DFT results

According to PET-OMat-S (machine-learned potential), SrSn3Se4 [Cmmm] has a V/N of 29.0 Å³ per atom.

At the r2SCAN level, Sr4Sc4InGa3 [I4mm] shows a formation energy per atom of -0.47 eV/atom.

According to PET-OMat-S (machine-learned potential), Ta2MnFeRu4 [I4/mmm] (remark: doubtful: the cell and its end members may not have kept one structure) has a formation energy referenced to the P4/mmm phases of TaMnRu2 and TaFeRu2 of -12.32 meV/atom.

At the MACE-MPA-0 (machine-learned potential) level, ordered Mg0.5Zn0.5O [P3m1] (+1.5% axial strain in the [0001] direction) shows an elastic strain energy of 1.066 meV/atom and a tension-positive uniaxial stress of 1.895 GPa.

According to B3LYP, PNbO4 [Cmcm] has a theoretical direct gap Eg,dir of 3.871 eV.

According to r2SCAN, In2AlAsSb2 [I-4m2] ((001) in-plane biaxial strain of +3%) has an elastic strain energy of 12.40 meV/atom and a half-trace of the in-plane stress tensor (compression negative) of 2.069 GPa.

At the BEEF-vdW level, TaNbSi2P2 [P4mm] shows a V/N of 15.2 Å³ per atom.

At the MACE-MPA-0 (machine-learned potential) level, KRb3Cl4F4 [Amm2] (shear strain of +1.8% between the [001] and [100] directions) (remark: without LO-TO splitting) shows a highest-frequency Γ mode without LO–TO splitting of 387 cm⁻¹.

According to PBEsol, Cu2HgPbS2Se2 [Fmm2] has a V/N of 23.2 Å³ per atom.

At the r2SCAN level, TaMoAuPt [Pmmm] shows a formation energy per atom of -0.20 eV/atom.

At the MACE-MPA-0 (machine-learned potential) level, YCo2Sn [Fm-3m] shows a formation energy per atom of -0.24 eV/atom.

At the WC level, Rh4AgLi [Pmmm] shows a DOS within ~0.2 eV of EF of 1.219 states/eV per atom.